Compound & System & Method & Average Bader charge per Ge atom [e] & Average Bader charge per Hf atom [e] & Average Bader charge per Zr atom [e] & Average Bader charge per O atom [e] \\
\hline
polar orthorhombic (Pca21) Hf$_{0.5}$Zr$_{0.5}$O$_2$ with Ge on 6.25% of the cation sites & clamped to the polar phase's (111) plane at -1% biaxial strain, in its own lowest orientation, one quasi-random Hf15Zr15Ge2O64 cell & r2SCAN+rVV10 & 2.52 & 2.73 & 2.69 & -1.35 \\